Calculated properties

1. an isolated pair of neutral Ca and Ge atoms, lowest electronic state found, positive if the Ge end is positive: scalar-relativistic r²SCAN dipole moment at a separation of 0.5 Å -1.49 D, dipole moment at a separation of 0.6 Å -2.49 D, dipole moment at a separation of 0.7 Å -2.90 D, dipole moment at a separation of 0.8 Å -3.23 D, dipole moment at a separation of 0.9 Å -5.01 D, dipole moment at a separation of 1 Å -6.07 D
2. amorphous In-Ga-Zn-O (In:Ga:Zn = 3:1:1), Ga atom (with a share of the trapped electrons; neighbours O at 1.86, 1.89 and 1.94 Å; nearest metal In at 2.71 Å; 1.7 Å from the defect) at an O vacancy (charge 0; the missing O was bonded to 3 In and 1 Ga; nearest metals In at 1.7 Å, Ga at 1.7 Å, In at 2.6 Å, In at 2.8 Å and In at 3.5 Å): DFT-r2SCAN (remark: a learned potential made the glass) gain ΔNs in sphere-integrated s-state occupation, referenced to the same atom in the defect-free system 0.07
3. 3-atom Pt nucleus on a Ru(0001) substrate, not reacted with the substrate: RPBE (remark: the same calculation in r2SCAN+rVV10 missed its lab check) energy of the heaped or upright form less the flat-lying form 1.57 eV
4. BCl3 at bare θ-TaN(0001) with Ta termination, adsorbed without dissociation, 1.12/nm²: vdW-DF2 (remark: the same calculation in r2SCAN+rVV10 missed its lab check; the surface is metastable, as it has a lower form; at best metastable, as a reacted form is lower in r2SCAN+rVV10) energy of adsorption, negative when adsorption is favorable -1.62 eV
5. monoclinic HfO2 (P2_1/c, no. 14), F-on-O substitution neighboring an O-site vacancy (F_O–V_O), 4-fold Hf-coordinated O site (mean distance 2.20 Å) and 3-fold Hf-coordinated O site (mean distance 2.08 Å), total magnetic moment 1 μB for q = 0 and 0 μB for q = -1: HISS (remark: the host also self-traps holes; such values missed their lab check) vertical emission energy for radiative hole capture at charge state -1 5.35 eV
6. 4H-SiC (P6_3mc, no. 186), Zn-on-Si substitution (Zn_Si), 4H polytype, charge +1, spin 3/2, on the hexagonal site of Si, about C3v symmetry, nucleus: C with 4 Si at 1.88 to 1.90 Å, 2.95 Å from the atom with the most spin, mean of 3 alike: DFT-HSE06 A_iso(¹³C) 2.79 MHz, axial component b of the carbon-13 hyperfine tensor (A∥ = a + 2b) 1.65 MHz, net spin within the atom's Voronoi cell 0.045 electrons, s-orbital spin population in the atom's PAW sphere 0.002 electrons, Np↑ − Np↓ in the atom's PAW sphere 0.027 electrons
7. SiI2OC(CH3)(CHC(CH3)(O))* → acac* + SiI2* on the Si-terminated PtSi(011) surface (b < a < c), acac: acetylacetonate: rev-vdW-DF2 (remark: a much lower path may exist) d(O–Si) at the transition state for the bond being cleaved 2.00 Å, magnitude of the imaginary frequency at the transition state in the rigid-slab approximation 24 cm⁻¹, net Bader charge of the adsorbate at the transition state -1.01 e, E_ZPE(TS) − E_ZPE(IS) -0.07 eV
8. 12-cation-layer α-Al2O3(10-10) slab (corundum, R-3c) in vacuum, 9 adsorbed H2O per face per 62 Å² surface unit cell, indices based on a 4.8 × 4.8 × 13.0 Å unit cell: r²SCAN+rVV10 (remark: not checked against measurements) cation layer 1–2 spacing (surface layer = 1, avg. of both sides) 1.409 Å, cation layer 2–3 spacing (surface layer = 1, avg. of both sides) 1.352 Å, cation layer 3–4 spacing (surface layer = 1, avg. of both sides) 1.383 Å, cation layer 4–5 spacing (surface layer = 1, avg. of both sides) 1.365 Å, cation layer 5–6 spacing (surface layer = 1, avg. of both sides) 1.375 Å, cation layer 6–7 spacing (surface layer = 1, avg. of both sides) 1.369 Å
9. amorphous SiO2 with 4.1 OH per nm², reaction O-H* + Ir(acac)3 → O-Ir(acac)2* + Hacac (Ir(acac)3 = tris(acetylacetonato)iridium) at a full inhibitor layer of (dimethylamino)trimethylsilane (bound by SiMe3(NMe2) + H* → SiC3H9* + C2H7N; 2.8 per nm²), 1.45 nm² cell, gas at 10 Pa: transition-state theory on r²SCAN+rVV10 (remark: not checked against measurements; crowded by its periodic images; from a constrained structure, not a true saddle; one patch of a glass that a learned potential made; the slab has a lower form; with estimated vibrations) Arrhenius activation energy for reaction from the adsorbed state (250 °C) 4.64 eV, log₁₀ of the Arrhenius prefactor for the surface reaction starting from the adsorbed state, in s⁻¹, at 250 °C 10.5, log10[k(250 °C)/s⁻¹] for the adsorbed precursor state reacting -34.2
10. the gas-phase reaction Fe(dmap)3 + H2O → Fe(OH)(dmap)2 + Hdmap, dmap: 1-dimethylamino-2-propoxo: PBE0-D3(BJ) (remark: not checked against measurements) enthalpy of reaction at 298 K 9.3 kJ mol⁻¹, entropy of reaction, ΔS_rxn (T = 298 K, P = 1 bar) 55 J/(mol K)
11. interstitial F at the coincidence interface of B20 CoSi(001) with O-terminated α-quartz SiO2(0001), 1.54 nm² of interface per solute atom, surface cell ratio 8:7, relative rotation 0°, residual SiO2 strain 2.9% / 1.8%: RPBE (remark: not checked against measurements; an idealized interface, with no sites tried inside the SiO2; the partner has distorted; the host has moments that may be an artifact; the interface was relaxed in a higher electronic state) minimum segregation energy over all sites, referenced to an interstitial site in bulk CoSi (negative = attractive) -5.72 eV
12. the reaction Al(CH3CH(CH2)CH3)3* → Al(CH3CH(CH2)CH3)2* + CH3CH(CH2)CH3* on Al-terminated θ-CuAl2(001) precovered with 1.6 acac per nm², 1.83 nm² cell, acac: acetylacetonate: rev-vdW-DF2 (remark: this method missed its lab check on clean surfaces' barriers; only an estimate, as no saddle converged) ETS − EIS, with the adsorbed reactant as initial state 0.35 eV, transition-state energy relative to the gas-phase reactant -0.59 eV
13. Cr_Al at the 180° (10-10) domain wall in wurtzite AlN, zigzag IDB* wall, defect charge q = 0, A_wall = 93 Å² per defect, flat-wall switching path: PBEsol on r²SCAN+rVV10 geometries (remark: not checked against measurements) barrier to the wall stepping through the defect in the more favourable direction 2.577 eV, barrier to the wall stepping through the defect in the less favourable direction 2.832 eV, overall barrier to wall passage through the defect, lower-barrier direction 3.129 eV, ΔE_barrier for the DW to pass the defect, overall, harder direction 3.135 eV, barrier to domain-wall motion in the defect-free reference, same wall area 2.868 eV
14. V_O near the a-Al2O3/a-InGaZn4O7 interface, 6.4 Å into the amorphous InGaZn4O7 from interface 1, total charge +2, reaction: H in the O vacancy + H on a nearby anion → the vacancy + H2: HSE06 + transition-state theory with a kT/h prefactor (remark: one path at one site in one model; not checked against measurements) log10(kf/s⁻¹) with zero-point energy correction at 125 °C -1.3, log10(kf/s⁻¹) with zero-point energy correction at 400 °C 4.7
15. Si32C16O48H32 model of organosilicate glass (SiCOH) in which one bridge in four is CH2, one Xe atom, single-cell bottleneck in a ring containing 8 silicon, 2 carbon and 6 oxygen atoms, center-to-nearest-atom distance 1.61 Å in the pristine glass, closest approach 2.93 Å between Xe and O: r²SCAN+rVV10 (remark: not checked against measurements; the glass is a bond-switching model) ETS − E_gas for permeation (TS: highest point of the easiest path through the glass, gas: free-gas reference state) 1.41 eV, diffusion barrier (highest point on the lowest-barrier path through the glass, relative to the lowest-energy site) 1.61 eV, ZPVE contribution to the permeation energy barrier 0.01 eV
16. TiO2 (brookite, 4 Si in place of Ti per 8 f.u. cell), one SQS supercell relaxed to zero stress, P1 symmetry: r²SCAN+rVV10 (remark: not checked against measurements; the brookite cell's phonons weren't tested) ⟨Si–X⟩ bond length 1.792 Å, effective number of nearest neighbors around Si 5.9, ⟨Ti–X⟩ bond length 1.929 Å, effective number of nearest neighbors around Ti 5.8
17. a free-standing (100) film of 8 cation layers cut from anatase (I41/amd) TiO2, at +2% biaxial strain, bare: PBEsol on r²SCAN+rVV10 geometries (remark: not checked against measurements; these methods wrongly put other TiO2 phases below rutile) energy relative to the bulk rutile (P42/mnm) phase without strain 173.3 meV per cation, energy of the equally strained crystal that it was cut from relative to the bulk rutile (P42/mnm) phase without strain -40.8 meV per cation
18. H_i defect in amorphous In-Ga-Zn oxide, cation ratio In:Ga:Zn = 3:1:2, q = +1, O–H group with O–Zn = 1.94, 2.11 Å, O–In = 2.30 Å, H···O = 2.16 Å to the next O: DFT-r2SCAN (remark: a learned potential made the glass; this method's wavenumbers just missed their lab check) harmonic O–H bond-stretching wavenumber 3564 cm⁻¹, O–H bond distance 0.975 Å, net Bader charge of H 0.59 e
19. gas-phase dissociative electron attachment e⁻ + Sn(OH)(dmamp) → Sn(OH)⁻ + dmamp, dmamp: 1-dimethylamino-2-methyl-2-propoxo: ωB97M-V//ωB97X-D3(BJ) (remark: not checked against measurements) thermodynamic energy threshold E_thr at 0 K 3.42 eV
20. InGaZnO4 in a low-density amorphous state at 5.24 g/cm³, O atom (of a hydroxyl; neighbours Ga at 1.96 Å (which has 5 O), Zn at 1.98 Å (4 O); H at 0.968 Å; 0.97 Å from the defect) at interstitial H (charge -1; as a hydroxyl; nearest metals Ga at 2.4 Å, Zn at 2.5 Å, Ga at 3.1 Å, Ga at 3.6 Å and Zn at 3.6 Å): LAK ΔSCF on r²SCAN geometries (remark: a learned potential made the glass; it may ionize in a larger cell; metals trap two of the electrons, and in HSE06 such forms are almost never as stable as charge +1; includes a lasting rearrangement of the glass; without the cell's charged background, about 0.2 eV higher per unit of positive charge) O 1s XPS binding energy shift vs. the mean over O atoms in the defect-free film 1.20 eV
21. polar orthorhombic (Pca21) HfO2 with Sc on 6.25% of the cation sites and F on 3.12% of the anion sites, stress-free, one quasi-random Hf30Sc2O62F2 cell, single domain, axis 1 the long one and 3 along the polarization as counted from fluorite: DFT-HSE06 (remark: not checked against measurements) piezoelectric strain coefficient d33 -1.5 pm/V, piezoelectric strain coefficient d31 -4.0 pm/V, piezoelectric strain coefficient d32 -1.6 pm/V, piezoelectric strain coefficient d15 -3.7 pm/V, piezoelectric strain coefficient d24 4.9 pm/V, effective thin-film piezoelectric constant d33,f, clamped in plane, along c -2.98 pm/V
22. silicon-doped tetragonal ZrO2 (P42/nmc) with 6.25% of cation sites taken by Si and 3.12% of O sites empty without charge compensation, unstressed, disorder represented by a single Zr30Si2O62 quasirandom cell: HSE06 on r²SCAN+rVV10 geometries (remark: the same calculation in r2SCAN+rVV10 missed its lab check) E − E_Pca2_1 -20.1 meV per formula unit
23. single gas-phase pair of neutral Se and Zr atoms, lowest state found, a positive value means Zr is the positive end of the dipole: scalar-relativistic r²SCAN dipole moment at a separation of 0.7 Å 2.39 D, dipole moment at a separation of 0.8 Å 2.38 D, dipole moment at a separation of 0.9 Å 2.15 D, dipole moment at a separation of 1 Å 1.82 D, dipole moment at a separation of 1.1 Å -0.07 D, dipole moment at a separation of 1.2 Å -2.69 D
24. gas-phase reaction ZnMe(NHiPr) → ZnHMe + HN=CMe2: r²SCAN-D4//PBE0-D3(BJ) (remark: not checked against measurements) ΔH‡ (298 K), one step 143.0 kJ mol⁻¹
25. Os (P6_3/mmc, no. 194), 1/3[1-100](0001) slip, ε⊥ = −3% (tension positive), energies as enthalpies at the resulting constant normal stress: DFT-r2SCAN modulus of the Burgers vector for this slip 1.581 Å
26. interstitial H near the interface of pseudomorphic Si0.5Ge0.5 on Si(001), 0.0 Å into the Si from interface 1, bonded to 1 Ge + 1 Si at charge +1, bonded to 1 Si at charge -1: TASK (remark: one site in one model; shallow levels aren't counted) equilibrium trap charge state with the Fermi level at Ev of Si0.5Ge0.5 1 e, stable charge state at the CBM of Si0.5Ge0.5 -1 e
27. gas-phase dissociative ionization e⁻ + Rh(dmae)2 → Rh(dmae) + dmae⁺ (rearranged) + 2 e⁻, dmae: 2-dimethylaminoethoxo: ωB97M-V//ωB97X-D3(BJ) (remark: not checked against measurements; a ground state's spin is unsure; spin-contaminated) thermodynamic energy threshold E_thr at 0 K 9.64 eV
28. beta-Si3N4 (P6_3/m, no. 176), interstitial H neighboring interstitial O (H_i–O_i), charge +1, atom: Si with 4 N at 1.69 to 1.89 Å, 2.4 Å from the defect: r²SCAN ΔSCF (remark: such values missed their lab check; the frozen core may make Si's shifts 10 to 20% too large) Si 2p XPS chemical shift relative to the defect-free host 1.03 eV, initial-state contribution to the Si 2p core-level shift relative to the perfect crystal 1.10 eV, final-state contribution to the Si 2p core-level shift relative to the perfect crystal -0.07 eV
29. (10-10) face of AlN whose topmost Al atoms each carry one NH2 and whose topmost N atoms each carry one H, band of the Al-N stretch of NH bonded to Al and Hf (mixed with the Hf-N stretch of NH bonded to Al and Hf; wag of NH2 bonded to Al and Hf; one mode per cell) at the reacting site after the step N-H* + HfCl4 → N-HfCl3* + HCl, in-plane cell area of 0.9 nm²: rev-vdW-DF2 (remark: the product may have lower forms) vibrational frequency in the harmonic approximation 821 cm⁻¹
30. indium at the coincidence-lattice interface of copper (111) with the titanium-terminated (111) face of TiN, substituting on the most open Cu site, one solute atom per 0.66 nm², matched at 4:3 surface cells, rotated by 30°, TiN strained by -2.4% and -2.4%: DFT-r2SCAN (remark: not checked against measurements; an idealized interface, with no sites tried inside the TiN) ΔE_seg (bulk Cu substitutional reference, negative = exothermic segregation) -0.11 eV
31. the gas-phase reaction GaMe2F → GaMeF + Me: PBE0-D3(BJ) R(Ga-C_LG) in the reactant, LG = leaving group 1.941 Å, summed Wiberg-Mayer bond order to the departing ligand 0.88, relaxed force constant of the bond that breaks 244 N/m, Σq_Bader over the atoms of the leaving ligand, reactant state -0.38 e, vertical bond dissociation energy, electronic energy only 355 kJ mol⁻¹
32. ordered Hf0.5Zr0.5O2 (Pc, no. 7), C-on-O substitution neighboring an O-site vacancy (C_O–V_O), polar orthorhombic phase, alternating Hf and Zr (001) layers, charge state +2, one O site coordinated by 2 Hf (2.04–2.14 Å) and 1 Zr (2.17 Å), the other by 2 Zr (2.03–2.16 Å) and 1 Hf (2.13 Å): DFT-r2SCAN (remark: such values missed their lab check) defect-induced change in the 1s binding energy of one oxygen atom 3.4 Å from the center of the defect (initial-state model, relative to the perfect crystal) 0.29 eV, defect-induced change in the 1s binding energy of one oxygen atom 3.6 Å from the center of the defect (initial-state model, relative to the perfect crystal) 0.38 eV, defect-induced change in the 1s binding energy of one oxygen atom 4.1 Å from the center of the defect (initial-state model, relative to the perfect crystal) 0.48 eV, defect-induced change in the 1s binding energy of one oxygen atom 4.2 Å from the center of the defect (initial-state model, relative to the perfect crystal) 0.29 eV, defect-induced change in the 1s binding energy of one oxygen atom 5.3 Å from the center of the defect (initial-state model, relative to the perfect crystal) 0.45 eV, defect-induced change in the 1s binding energy of one oxygen atom 5.8 Å from the center of the defect (initial-state model, relative to the perfect crystal) 0.54 eV